tetragonal VHfP [I4/mmm] was studied in PBEsol, where its calculated band gap equals 0.00 eV.